With r²SCAN+rVV10 with HSE06 band edges, we obtain for Ag(111)/Sn-terminated CaSnO3(010) an electron barrier of 1.33 eV.
Calculations on an Ag(111) (Fm-3m) contact on BeSe(111)A (F-43m), lattice match 3 with r²SCAN+rVV10 with HSE06 band edges (remark: this method failed a lab check: a barrier's change between two metals on one substrate) yield an electron barrier of 1.72 eV and a hole barrier of 1.61 eV.
Calculations on 1L-MoSe2 contacted by Ti(0001) with r²SCAN+rVV10 with HSE06 band edges (remark: this method failed a lab check: a barrier's change between two contacts, against spectra) yield an electron barrier of 0.753 eV and a hole barrier of 1.05 eV.
Calculations on a Pt2Ge3(100) (Pnma) contact on LiO(0001) (P63/mmc) with r²SCAN+rVV10 with HSE06 band edges (remark: this method failed a lab check: a barrier's change between two metals on one substrate) yield an electron barrier of 3.11 eV and a hole barrier of 1.25 eV.
With r²SCAN with HSE06 band edges, we obtain for BP(110) contacted by Ga (remark: this method failed a lab check: a barrier's change between two contacts on one III–V crystal; this method failed a lab check: a barrier's change between two nitrides or other such compounds on Si or Ge) an electron barrier of 1.46 eV and a hole barrier of 0.490 eV.
Calculations on a ThTe(111) (Pm-3m) contact on WSe2(0001) (P63/mmc) with r²SCAN+rVV10 with HSE06 band edges (remark: this method failed a lab check: a barrier's change between two metals on one substrate) yield an electron barrier of 0.367 eV and a hole barrier of 1.05 eV.
Calculations on Li on Cd2SeTe(110) with r²SCAN with HSE06 band edges (remark: this method failed a lab check: a barrier's change between two contacts on one III–V crystal; this method failed a lab check: a barrier's change between two nitrides or other such compounds on Si or Ge) yield an electron barrier of -0.466 eV and a hole barrier of 1.56 eV.
Calculations on Fm-3m Ca(111) on Cmcm InVO4(010), fit 2 with r²SCAN+rVV10 with HSE06 band edges (remark: this method failed a lab check: a barrier's change between two metals on one substrate) yield an electron barrier of 1.27 eV and a hole barrier of 3.37 eV.